MnV(PO4)2 (space group P21/m) | r²SCAN+U | formation enthalpy -2.43 eV/atom
Heusler Rh2MnPb | r²SCAN | formation enthalpy -0.28 eV/atom
La4FeO8 (space group Cmmm, #65) | r²SCAN+U | formation enthalpy -3.21 eV/atom
YNiRuSi2 (space group I-4m2, #119) | r²SCAN | formation enthalpy -0.91 eV/atom
NaSr2TcH6 (space group Fm-3m, #225) | r²SCAN | formation enthalpy -0.53 eV/atom
Na3PrTb2Te6 (space group C2/m) | r²SCAN+rVV10 | formation enthalpy -1.57 eV/atom
BaEuSi (space group Pnma, #62) | r²SCAN | formation enthalpy -0.51 eV/atom
KYMgCl6 (space group P-31c, #163) | r²SCAN+rVV10 | formation enthalpy -2.47 eV/atom
Ba3MgW2O9 (space group C2, #5) | r²SCAN+U | formation enthalpy -2.85 eV/atom
CaLaPt2Ga2 (space group P-3m1) | r²SCAN | formation enthalpy -1.02 eV/atom
HfTi5C5 (space group C2/m, #12) | r²SCAN | formation enthalpy -0.92 eV/atom
SrAg2SeS (space group I4cm) | r²SCAN+rVV10 | formation enthalpy -0.94 eV/atom
Eu2Pt3Si5 (space group Ibam, #72) | r²SCAN | formation enthalpy -0.95 eV/atom
BaAuSe2 (space group P4mm, #99) | r²SCAN+rVV10 | formation enthalpy -1.18 eV/atom
LaGaP (space group C2/m, #12) | r²SCAN+rVV10 | formation enthalpy -1.14 eV/atom
Mg3Rh2Pt (space group Cmmm, #65) | r²SCAN | formation enthalpy -0.64 eV/atom
K2MgPu3O12 (space group P-1, #2) | r²SCAN | formation enthalpy -2.47 eV/atom
Sr2Pt3Zn4Ga (space group P-4m2, #115) | r²SCAN | formation enthalpy -0.66 eV/atom
Ti4CSe5 (space group C2/m) | r²SCAN | formation enthalpy -1.20 eV/atom
NbOBr3 (space group P-421m, #113) | r²SCAN+rVV10 | formation enthalpy -1.57 eV/atom [measured: NbOBr3 (phase not stated): formation enthalpy -179.3 kcal/mol (298 K)]
LiAg4Cl5 (space group P3m1, #156) | r²SCAN+rVV10 | formation enthalpy -0.88 eV/atom
PtCu15Au4 (space group P4/mmm, #123) | r²SCAN | formation enthalpy -0.07 eV/atom
RbCu2I3 (space group Pnma) | r²SCAN+rVV10 | formation enthalpy -0.69 eV/atom
Ti3Ni2Si3 (space group Cmcm, #63) | r²SCAN | formation enthalpy -0.81 eV/atom
YbPd3B (space group Pm-3m, #221) | r²SCAN | formation enthalpy -0.60 eV/atom
Rb3NpF8 (space group I4/mmm, #139) | r²SCAN | formation enthalpy -3.39 eV/atom
La2YAlN (space group P4/mmm, #123) | r²SCAN+rVV10 | formation enthalpy -0.93 eV/atom
Ba3Mg8Ag3 (space group Immm, #71) | r²SCAN | formation enthalpy -0.09 eV/atom
YRh2Sn (space group Fm-3m, #225) | r²SCAN | formation enthalpy -0.81 eV/atom
LaHfPt2Al (space group I-4m2, #119) | r²SCAN | formation enthalpy -1.12 eV/atom
Cs2Rb5O2Br3 (space group I4/mmm, #139) | r²SCAN+rVV10 | formation enthalpy -1.59 eV/atom
NaAlAsH (space group P63mc) | r²SCAN | formation enthalpy -0.55 eV/atom